Within r²SCAN, DyPdGa (Pnma, No. 62) (remark: metallic, and in good metals electrons carry most of the heat) is found to have a κe (Wiedemann–Franz, 300 K) of 17 W/mK, a ratio of bulk modulus to shear modulus of 3.99, a longitudinal acoustic velocity of 3.81 km/s, a transverse acoustic velocity of 1.65 km/s, an average sound velocity of 1.87 km/s, a Debye temperature (ΘD) of 207 K and a κph,min of 0.55 W/mK.